Compound, Space group, System, Theory, Remark, Result
Al₃Zn, -, "slab model of the (110) surface, about 8 Å thick ({100} on the underlying cubic axes), with In for the outermost Al", DFT-HSE06, doubtful, density of electronic states g(E) within roughly 0.2 eV on either side of the Fermi level 0.403 states/eV per atom
Au2Ag, Cmcm, "(100) surface, 10.2 Å film", DFT-r2SCAN, -, density of electronic states g(E) within roughly 0.2 eV on either side of the Fermi level 0.269 states/eV per atom
tetragonal Ni₅Pd₄, I4/mmm, -, DFT-HSE06, -, density of electronic states g(E) within roughly 0.2 eV on either side of the Fermi level 0.331 states/eV per atom; spin polarization ratio near the Fermi energy -39.88 %; max. atomic spin moment m_s 1.014 μ_B
Ta3Nb4Mn, P4/mmm, "(110) surface, 9.1 Å film", DFT-HSE06, "doubtful: the cells may be in different spin or electronic states, so their differences needn't come from the stated change", density of electronic states g(E) within roughly 0.2 eV on either side of the Fermi level 0.795 states/eV per atom
tetragonal Zn₃Zr₂, P4/mbm, "(1 0 0) facet, 12.9 Å film", DFT-r2SCAN, -, density of electronic states g(E) within roughly 0.2 eV on either side of the Fermi level 0.515 states/eV per atom
hexagonal Al₂In₃Ti₃, P6̄2m, -, HSE12s, -, density of electronic states g(E) within roughly 0.2 eV on either side of the Fermi level 0.620 states/eV per atom
orthorhombic Zn₃Au₂Y₃, Cmcm, "(1 1 0) facet, 8.1 Å film", r2SCAN+SOC, -, density of electronic states g(E) within roughly 0.2 eV on either side of the Fermi level 0.746 states/eV per atom
tetragonal AlZnCuNi, P4mm, "(1 1 0) facet, 6.1 Å film", DFT-r2SCAN, doubtful, density of electronic states g(E) within roughly 0.2 eV on either side of the Fermi level 0.361 states/eV per atom